Simulation summary

DFT-PBEsol gives AsGa3NP [Cm] a lattice constant a of 12.22 angstrom, a lattice constant b of 3.674 angstrom, a unit-cell edge length c of 5.150 angstrom, a density of 5.210 g/cm3, an average nearest-neighbor distance of 2.113 angstrom and a lattice parameter β (conventional cell) of 114.9 deg. DFT-PBE gives AsGa2In2P3 [Cmm2] a lattice constant a of 8.150 angstrom, a lattice constant b of 8.178 angstrom, a unit-cell edge length c of 5.823 angstrom, a density of 4.595 g/cm3, an average nearest-neighbor distance of 2.466 angstrom and an average distance from Ga to its 4 nearest neighbors of 2.440 angstrom. DFT-PBE gives C substituting for N in SrFeNO2 [P4/mmm] (16.7% C) a lattice constant a of 4.006 angstrom, a unit-cell edge length c of 3.607 angstrom, an average bond length at the dopant site (2 nearest neighbors) of 1.766 angstrom and a change in average atomic volume of 0.788 %. DFT-PBE predicts that a La-on-Mg substitution in MgO3Zn2 [P21] (on 1 of 4 sublattice sites) has a lattice constant a of 3.382 angstrom, a lattice constant b of 5.391 angstrom, a unit-cell edge length c of 8.829 angstrom, an average bond length at the dopant site (4 nearest neighbors) of 2.270 angstrom and a change in average atomic volume of 6.766 %.